{"formula": "hexagonal boron nitride", "case": "N-vacancy pair (N_B–Vac_B), at the measured lattice, charge -2, spin 1/2, about C1 symmetry", "xc": "r2SCAN on HSE06 geometries", "combined contribution of all boron atoms to the net spin magnetisation [electrons]": 0.21, "combined contribution of all nitrogen atoms to the net spin magnetisation [electrons]": 0.79}
{"formula": "3C-silicon carbide", "case": "B-H pair (B_C–Hᵢ), 3C polytype, charge +1, spin 1/2, about C2v symmetry", "xc": "DD-PBE0 on HSE06 geometries", "remark": "probably depends on the cell's size", "combined contribution of all boron atoms to the net spin magnetisation [electrons]": 0.21, "combined contribution of all carbon atoms to the net spin magnetisation [electrons]": 0.64, "combined contribution of all hydrogen atoms to the net spin magnetisation [electrons]": 0.01, "combined contribution of all silicon atoms to the net spin magnetisation [electrons]": 0.14}